| formula | space group | case | method | remark | result |
|---|---|---|---|---|---|
| Zn3Mg3Se4Te2 | P3m1 | - | r2SCAN meta-GGA | - | hole effective mass mh* harmonically averaged over directions 0.340 mₑ |
| SrBaGeAs2 | P21 | ε_biax = -0.75% in the (001) plane | r2SCAN meta-GGA | - | hole effective mass mh* harmonically averaged over directions 0.764 mₑ; E(ε) − E(0) 1.029 meV/atom; mean in-plane stress (negative in compression) -0.672 GPa |
| SrTaNO2 | P4mm | - | r2SCAN meta-GGA | - | hole effective mass mh* harmonically averaged over directions 0.515 mₑ |
| SnZnCdO4 | Pmma | -3% [001] uniaxial strain | DFT (PBEsol) | doubtful | hole effective mass mh* harmonically averaged over directions 3.043 mₑ |
| ordered Mg0.2Zn0.8S0.2Se0.8 | I-4m2 | constrained to the CdZn4SSe4 lattice | GAM | - | hole effective mass mh* harmonically averaged over directions 0.333 mₑ |
| PbSr4O5 | I4/mmm | - | LAK | - | hole effective mass mh* harmonically averaged over directions 0.330 mₑ |
| ordered Zn0.5Cd0.5S0.25Se0.25Te0.5 | Amm2 | - | PBEsol+D3(BJ) | doubtful: the differences between the cells may be largely numerical noise or rounding | hole effective mass mh* harmonically averaged over directions 0.181 mₑ |
| C6H8N2O2 | P21/c | at p = 4 GPa | optB86b-vdW | - | hole effective mass mh* harmonically averaged over directions 2.038 mₑ |
| Al5Ga2P4As3 | R3m | constrained to the In2Al5P4As3 lattice | DFT (PBEsol) | - | hole effective mass mh* harmonically averaged over directions 0.202 mₑ |
| chalcopyrite CdSiAs2 | - | - | DFT (PBEsol) | - | hole effective mass mh* harmonically averaged over directions 0.103 mₑ |
| Mg3Be3SeTe5 | P3m1 | - | SCAN+rVV10 | - | hole effective mass mh* harmonically averaged over directions 0.529 mₑ |
| Tl2SCl4Br2 | I4/mmm | - | DFT-LDA | doubtful | hole effective mass mh* harmonically averaged over directions 0.803 mₑ |
| C11H13ClN2O | P-1 | +0.5% [100] uniaxial strain | HSE06+D3 | doubtful | hole effective mass mh* harmonically averaged over directions 5.855 mₑ |
| rhombohedral BN | - | at p = 6 GPa | HSE06 hybrid DFT | doubtful | hole effective mass mh* harmonically averaged over directions 0.842 mₑ |
| Pd2SiS6 | C2/m | - | rev-vdW-DF2 | - | hole effective mass mh* harmonically averaged over directions 1.165 mₑ; median of the energy distribution of optical transitions 2.224 eV |
| InTlNa2I4 | Imma | - | DFT-LDA | - | hole effective mass mh* harmonically averaged over directions 1.360 mₑ |
| WAlInO6 | P-31c | ε_biax = -1.2% in the (11-20) plane | DFT (PBEsol) | doubtful | hole effective mass mh* harmonically averaged over directions 1.669 mₑ |
| MgPb4S2Se3 | R-3m | - | r2SCAN meta-GGA | - | hole effective mass mh* harmonically averaged over directions 0.169 mₑ; Hill-averaged shear modulus GH 29.33 GPa; isotropic Young's modulus in the Voigt–Reuss–Hill (VRH) scheme 75.03 GPa; elastic stiffness coefficient c11 89.20 GPa; elastic stiffness coefficient c12 36.62 GPa |
| Ag2CdZn3Ga2S8 | P1 | at 4 GPa | r2SCAN meta-GGA | - | hole effective mass mh* harmonically averaged over directions 0.566 mₑ |
| alpha-GaAgO2 | - | ε = +1.6% along [0001], all other strain components zero | HSE06 hybrid DFT | doubtful | hole effective mass mh* harmonically averaged over directions 0.707 mₑ |
| Li3GaN2 | Ia-3 | -1% biaxial strain in the (110) plane | r2SCAN+D3(BJ) | - | hole effective mass mh* harmonically averaged over directions 0.719 mₑ |
| BiScS3 | R3c | (0001)-plane biaxial strain: +2%, cell clamped out of plane | vdW-DF2 | - | hole effective mass mh* harmonically averaged over directions 1.039 mₑ |
| BaAuSeF | P4/nmm | - | DFT (PBEsol) | - | hole effective mass mh* harmonically averaged over directions 0.421 mₑ |
| PtRbCsC2 | P3m1 | - | HSE06 hybrid DFT | doubtful | hole effective mass mh* harmonically averaged over directions 0.427 mₑ |
| HgLi2GeS2Se2 | Fmm2 | ε_biax = +2% in the (001) plane | DFT-LDA | doubtful | hole effective mass mh* harmonically averaged over directions 0.508 mₑ |
| GeH3Cl | Cmc21 | - | vdW-DF | doubtful | hole effective mass mh* harmonically averaged over directions 1.797 mₑ |
| ordered PbHg2S0.5Se2.5 | P3m1 | - | SOGGA11 | - | hole effective mass mh* harmonically averaged over directions 1.936 mₑ |
| GaAlO3 | C2/c | ε_biax = +1.6% in the (001) plane | r2SCAN meta-GGA | - | hole effective mass mh* harmonically averaged over directions 2.082 mₑ; E(ε) − E(0) 4.941 meV/atom; mean in-plane stress (negative in compression) 5.239 GPa |
| orthorhombic Sr2Si | Pnma | - | DFT (PBEsol) | doubtful: the gap is so narrow that the bands may be inverted | hole effective mass mh* harmonically averaged over directions 0.178 mₑ |
| C6H8N8O8 | C2/m | at 4.5 GPa | rVV10 | - | hole effective mass mh* harmonically averaged over directions 1.031 mₑ |
| TaCdNO2 | P4mm | - | WC | - | hole effective mass mh* harmonically averaged over directions 0.760 mₑ |
| Na2AuAsS4 | Pmn21 | constrained to the AgNa2AsS4 lattice | TASK | - | hole effective mass mh* harmonically averaged over directions 1.232 mₑ |